Calculated properties

- CdCa2Ge in Fmmm, no. 69, +2% strain along the [001] axis, no transverse cell relaxation: DFT (PBE) density of electronic states g(E) within roughly 0.2 eV on either side of the Fermi level 0.349 states/eV per atom, strain energy Es 1.872 meV atom⁻¹, uniaxial stress (+ tensile, − compressive) 1.316 GPa
- ordered Zr0.5Ti0.5 in Pm-3m, no. 221, under 5 GPa pressure: rSCAN density of electronic states g(E) within roughly 0.2 eV on either side of the Fermi level 1.909 states/eV per atom, mean carrier speed at the Fermi energy 3.384 10⁵ m/s
- Ba2RuTaO6 in Fm-3m: DFT (PBE) density of electronic states g(E) within roughly 0.2 eV on either side of the Fermi level 0.358 states/eV per atom, DOS spin polarization near EF -87.03 %, maximum site-projected spin moment 0.748 μB
- TiHf2N3 in P-3m1, no. 164, (0001) plane strained biaxially by -4.5%, remaining dimensions unchanged: DFT (PBEsol) density of electronic states g(E) within roughly 0.2 eV on either side of the Fermi level 0.295 states/eV per atom, strain energy Es 99.35 meV atom⁻¹, ⟨σ∥⟩ (tension positive) -36.06 GPa
- ordered FeS0.5Te0.25Se0.25 in P-6m2, no. 187: AM05 density of electronic states g(E) within roughly 0.2 eV on either side of the Fermi level 0.994 states/eV per atom
- ordered TiGa0.5Al0.5 in Cmmm, no. 65, biaxial ε∥ = -1.5%, (100) plane: DFT-LDA density of electronic states g(E) within roughly 0.2 eV on either side of the Fermi level 0.846 states/eV per atom, mean carrier speed at the Fermi energy 3.193 10⁵ m/s
- PbGe3 in P-6m2, no. 187, same cell size and shape as SnGe3: DFT (PBEsol) density of electronic states g(E) within roughly 0.2 eV on either side of the Fermi level 0.146 states/eV per atom
- La6AgIn in P-6m2: DFT (r2SCAN) density of electronic states g(E) within roughly 0.2 eV on either side of the Fermi level 1.230 states/eV per atom